First-principles data

Q: What does r2SCAN on HSE06 geometries give for Sb on N's site in β-Si3N4 (P63/m) (charge -3, spin 1/2, on the N site with 3 Si at a mean 1.74 Å, about C1 symmetry, nucleus: Sb with 3 Si at 2.39 to 2.69 Å, part of the defect and with the most spin) (remark: this charge is never the stable one; the isotropic part lacks core polarization; in a test radical the isotropic part was over 25% off the all-electron value)?
A: The isotropic ¹²¹Sb hyperfine coupling constant is -217 MHz and the anisotropic ¹²¹Sb hyperfine constant b (A∥ = a + 2b) is 264 MHz.

Task: estimate the HSE06 hybrid DFT result for Sb on Si's site next to a vacancy of Si in diamond cubic Si (Fd-3m) (charge -2, spin 1/2, about D3d symmetry, nucleus: Sb with 6 Si at 2.82 to 2.83 Å, part of the defect, 2.82 Å from the atom with the most spin) (remark: probably depends on the cell's size; sensitive to the k-mesh; the isotropic part lacks core polarization).
Answer: isotropic ¹²¹Sb hyperfine coupling constant 5373 MHz and anisotropic ¹²¹Sb hyperfine constant b (A∥ = a + 2b) -7.88 MHz